Computed values

At the r²SCAN level, an In atom (neighbours O at 2.19, 2.20, 2.20, 2.29 and 2.63 Å; H at 1.76 Å; nearest metal Zn at 3.03 Å; 1.76 Å from the defect) at an O vacancy holding two H (charge 0; as two H on metals; the missing O was bonded to 2 In and 2 Zn; nearest metals In at 2.0 Å, Zn at 2.0 Å, Zn at 2.2 Å, In at 2.7 Å and Ga at 3.3 Å) in a-InGaZnO4 obtained at a quenching rate of 3 K ps⁻¹ (remark: not checked against measurements; a learned potential made the glass; with the core hole its sign may differ) shows an In 1s BE shift (initial state only) vs. mean In BE of the defect-free film of 0.69 eV and an initial-state contribution to the In 1s binding energy shift, referenced to the same atom with no defect present of 0.35 eV.
According to r²SCAN, an In atom (with a share of the trapped electrons; neighbours O at 2.13, 2.18, 2.20 and 2.23 Å; nearest metal In at 2.85 Å; 1.86 Å from the defect) at an O vacancy holding one H (charge -1; as H on metal; the missing O was bonded to 3 In; nearest metals In at 1.9 Å, In at 2.0 Å, In at 2.7 Å, Zn at 3.0 Å and Zn at 3.1 Å) in amorphous In-Zn oxide (In:Zn = 2:1) (remark: not checked against measurements; a learned potential made the glass; it may ionize in a larger cell; metals trap two of the electrons, and in HSE06 such forms are almost never as stable as charge +1; without the cell's charged background, about 0.2 eV higher per unit of positive charge; with the core hole its sign may differ) has an In 1s BE shift (initial state only) vs. mean In BE of the defect-free film of 0.10 eV and an initial-state contribution to the In 1s binding energy shift, referenced to the same atom with no defect present of 0.46 eV.